DFT results

Rh2PtCuAl8 [C222], Pd substituting for Cu, 1 in 4 by r²SCAN+rVV10 -> substitution energy -1.10 eV
MgCd₂STe₂ [Cm], Se incorporated on the Te sublattice (Se_Te) (next to 2 Cd and 2 Mg), 1-in-12 replacement by DFT-HSE06 (remark: doubtful: it includes the strain energy of another functional's geometry) -> substitution energy -0.52 eV
AlBP₂ [Pmn2₁], Zn incorporated on the Al sublattice (Zn_Al), 1-in-8 replacement by PET-OMat-S (machine-learned potential) -> substitution energy 0.82 eV
YZr₂Zn₉ [C2/m], Hf incorporated on the Zr sublattice (Hf_Zr), 1-in-6 replacement by DFT-r2SCAN -> substitution energy 0.27 eV
SnNb₂O₆ [C2/c], vanadium incorporated on the Nb sublattice, 1-in-8 replacement by DFT-PBEsol -> substitution energy 1.55 eV
hawleyite (CdS), Sc incorporated on the Cd sublattice (Sc_Cd), 1-in-16 replacement by DFT-HSE06 (remark: doubtful: it includes the strain energy of another functional's geometry) -> substitution energy -1.51 eV
SnSb₂Te₄ [R-3m], Cd incorporated on the Sn sublattice (Cd_Sn), 1-in-4 replacement by SevenNet-l3i5 (machine-learned potential) (remark: doubtful: it includes the strain energy of another functional's geometry) -> substitution energy -0.14 eV
Y₇Rh₃ [P6₃mc], Lu incorporated on the Y sublattice (Lu_Y) (site 1 of 3), 1-in-28 replacement by vdW-DF2 (remark: doubtful: it includes the strain energy of another functional's geometry) -> substitution energy 0.00 eV
TiMoS₂Se₂ [P3m1], P incorporated on the S sublattice (P_S) (next to 3 Ti), 1-in-8 replacement by HSE06+D3(BJ) (remark: doubtful: it includes the strain energy of another functional's geometry) -> substitution energy 2.62 eV
MgPtPd₂ [P4/mmm], Cu incorporated on the Pd sublattice (Cu_Pd), 1-in-16 replacement by DFT-PBEsol -> substitution energy 0.16 eV
K₃ScCl₆ [R-3], Pb incorporated on the Sc sublattice (Pb_Sc), 1-in-4 replacement by DFT-PBEsol -> substitution energy 5.74 eV
rhombohedral Ba₂BiTaO₆, W incorporated on the Ba sublattice (W_Ba), 1-in-6 replacement by DFT-HSE06 -> substitution energy 6.97 eV